First-principles data

According to DFT-PBEsol, CNb$_2$Te (100) in Imm2, #44 (8.0 Å film) has a workfunction of 4.37 eV.
At the DFT-PBE level, CoCu (100) in C2/m, #12 (16.5 Å film) shows a workfunction of 4.84 eV.
At the DFT-PBEsol level, BiSb (001) in P2/c, #13 (12.8 Å film) (remark: doubtful) shows a workfunction of 4.22 eV.
According to DFT (LDA), C$_2$NbTa (110) in P4/mmm, #123 (6.6 Å film) has a workfunction of 3.80 eV.
At the r²SCAN+rVV10 level, a two-dimensional (2D) nanosheet of SeTeTi in P3m1, #156 (3 layers) (remark: doubtful) shows a workfunction of 4.84 eV.
At the DFT-PBE level, a sheet of VS2 in P-3m1 (1 layer) shows a workfunction of 5.42 eV.
At the DFT-PBEsol level, beta-Co (110) (4.9 Å film) shows a workfunction of 4.49 eV. In experiments on Co (fcc, Fm-3m), the work function is 5 eV.
At the DFT-PBE level, the (10-10) surface of YRe2 in P63/mmc (14.1 Å film) shows a workfunction of 3.17 eV.
According to DFT-PBE, the (0001) surface of Li2AgGe in R-3m (14.4 Å film) has a workfunction of 2.78 eV.
According to PBE+D3(BJ), MgO$_2$Zn (11$\bar{2}$0) in R$\bar{3}$m, #166 (4.6 Å film) has a workfunction of 4.24 eV.
According to DFT-PBE, a thin film exposing the (001) face of In (about 13 Å thick, with Al for the outermost In) has a workfunction of 3.96 eV.
According to PW91, Nb$_3$W (110) in Fm$\bar{3}$m, #225 (6.9 Å film) has a workfunction of 4.63 eV.